DFT results

We ran DFT (LDA) on GaNbS₄ (gallium niobium sulfide) [P6̄m2] (remark: doubtful: it includes the strain energy of another functional's geometry) and found that its formation energy per atom is -0.69 eV/atom.